PtSrO₃ (Pbca), face: (0 2 1) by r2SCAN -> (021) surface energy (lowest-energy termination) 1.05 J/m^2